Crystal, Space group, Case, Theory, Cell volume per atom [A^3/atom]
Zr₄HfC₄P, I4/mmm, -, r2SCAN meta-GGA, 14
SnMgCs₂Se₄, I4̄2m, -, DFT (PBEsol), 32
CsPbCO₃H, P6̄m2, at 1.5 GPa, PET-OMat-S (machine-learned potential), 18
SnGePb₄, P3̄m1, at 1 GPa, PET-OMAD-S (machine-learned potential), 36